Formula; System; Theory; Remark; Stable charge q for EF at the VBM of monoclinic ZrO2 [e]; Stable charge state at EF = E_CBM of monoclinic ZrO2 [e]
H interstitial near the m-ZrO2(001)/a-SiO2 interface; on the a-SiO2 side, 6.8 Å from interface 2, bonds: 1 O at charge +1, 1 Si at charge -1; HISS; "one site in one model; shallow levels aren't counted; its depth differs with its charge"; 1; -1